{"compound": "Ge₄P₇N", "space_group": "R3, #146", "method": "r2SCAN meta-GGA", "density of states within about 0.4 eV of the Fermi level [states/eV per atom]": 0.226}
{"compound": "SrMg4Ga2", "space_group": "Cmmm", "system": "neutral B interstitial, 42-atom cell", "method": "r2SCAN meta-GGA", "density of states within about 0.4 eV of the Fermi level [states/eV per atom]": 0.369}
{"compound": "intermetallic Co₁₃Pd", "space_group": "Cm, #8", "method": "HSE06 hybrid DFT", "remark": "doubtful: the run may have ended in a false, metastable or unconverged electronic or spin state", "density of states within about 0.4 eV of the Fermi level [states/eV per atom]": 0.318, "spin polarisation near the Fermi level [%]": -43.42, "largest spin moment on one atom [μB]": 2.152}
{"compound": "intermetallic Ba₂Sr₃Ca₄", "space_group": "C2/m, #12", "method": "optPBE-vdW", "density of states within about 0.4 eV of the Fermi level [states/eV per atom]": 1.472}
{"compound": "intermetallic La₂IrAu₃Ga₄", "space_group": "P-4m2, #115", "system": "neutral missing Au atom (v_Au) (5-fold site), periodic cell with 30 atoms", "method": "r2SCAN+rVV10", "density of states within about 0.4 eV of the Fermi level [states/eV per atom]": 0.561}
{"compound": "intermetallic LaYIn₆", "space_group": "P-6m2, #187", "method": "HSE03", "density of states within about 0.4 eV of the Fermi level [states/eV per atom]": 0.334}
{"compound": "intermetallic Mg₁₄CrGa", "space_group": "P-6m2, #187", "system": "neutral interstitial Ga (Gaᵢ), periodic cell with 32 atoms", "method": "HSE06 hybrid DFT", "density of states within about 0.4 eV of the Fermi level [states/eV per atom]": 0.315, "spin polarisation near the Fermi level [%]": -5.10}
{"compound": "intermetallic Zr₂Ir₂Al₃Ga", "space_group": "Cm, #8", "method": "DFT (PBEsol)", "density of states within about 0.4 eV of the Fermi level [states/eV per atom]": 0.514, "energy of mixing from ZrIrGa2 and ZrIrAl2 in the Cmcm structure [meV/atom]": -1.562}